Y2AsO2 (I4/mmm)
functional: SCAN+rVV10
density of electronic states g(E) within roughly 0.2 eV on either side of the Fermi level: 0.149 states/eV per atom

aluminium arsenide, +0.75% biaxial strain parallel to (001)
functional: HSE06
computed Eg (direct): 2.769 eV
measured: unstrained AlAs (cubic, F-43m): smallest direct gap 2.95 eV

zircon-type hafnium orthosilicate, -2% biaxial strain parallel to (110)
functional: r²SCAN0
computed Eg (direct): 8.843 eV
strain-induced change in total energy: 10.17 meV atom⁻¹
⟨σ∥⟩ (tension positive): -7.747 GPa

Li2BaSbP (I4mm)
functional: PBEsol
remark: without LO-TO splitting
highest Γ-point phonon frequency: 376 1/cm